Calculated properties

rhombohedral MgHgO₂ (R3̄m) | r2SCAN, of the electrons alone, at long wavelengths | refraction index: 2.199 | refractive index anisotropy (Δn): 0.261
rhombohedral Be₂SiO₄ (R3̄) | r2SCAN, of the electrons alone, at long wavelengths | refraction index: 1.656 | refractive index anisotropy (Δn): 0.014; vs measured: refractive index 1.654 (phenacite, at 589 nm, single listed index), size of the birefringence 0.016 (phenakite, single crystal, at 589 nm)
monoclinic MgAlO(PO₄) (P2₁/c) | r2SCAN, of the electrons alone, at long wavelengths | refraction index: 1.550 | refractive index anisotropy (Δn): 0.024